Simulation summary

At the HSE06+D3 level, trigonal Br3 F1 H2 In2 (space group P3m1) shows a calculated lowest direct bandgap of 2.552 eV.